First-principles data

Compound  Symmetry  System  Functional  Result  observed
Sn2Ge2Se3Te  Pm  +3% uniaxial strain along [010]  rVV10  softest optical mode frequency at q = 0 (negative if unstable) 21.25 cm⁻¹  -
TaNb4CN4  P3m1  -  PBEsol  softest optical mode frequency at q = 0 (negative if unstable) 96.44 cm⁻¹; ab-plane electron-phonon resistivity at 300 K 15.93 μΩ cm; phonon resistivity ρ_ph parallel to c at T = 300 K 68.99 μΩ cm; λ_e-ph 0.202; electron mean free path at 300 K 9.904 nm  -
Gd2O2S  P-3m1  on the lattice of Er2O2S  PBEsol  softest optical mode frequency at q = 0 (negative if unstable) 112.3 cm⁻¹  -
Lu2InSn3O6  C2/m  -  MACE-MPA-0 (machine-learned potential)  softest optical mode frequency at q = 0 (negative if unstable) 32.57 cm⁻¹  -
Ta2WIr  Fm-3m  -  HSE06  softest optical mode frequency at q = 0 (negative if unstable) 141.2 cm⁻¹  -
beta-gallium oxide  C2/m  -1% uniaxial strain along [010]  r2SCAN  softest optical mode frequency at q = 0 (negative if unstable) 111.8 cm⁻¹; average κ_L at 300 K 19.39 W/mK; mean κ_lat of the monoisotopic crystal at T = 300 K 19.60 W/mK  unstrained Ga2O3 (β, C2/m): thermal conductivity 21 W/(m K)
barium magnesium arsenide BaMg2As2  I4/mmm  -  r2SCAN  softest optical mode frequency at q = 0 (negative if unstable) 50.04 cm⁻¹; average κ_L at 300 K 3.118 W/mK; 300 K lattice thermal conductivity (LTC) transverse to the c axis 3.877 W/mK; mean κ_lat of the monoisotopic crystal at T = 300 K 3.280 W/mK  -
lanthanum gold selenide LaAuSe2  Pnnm  -4.5% biaxial strain in the (010) plane, other dimensions held  PBEsol  softest optical mode frequency at q = 0 (negative if unstable) -31.09 cm⁻¹  -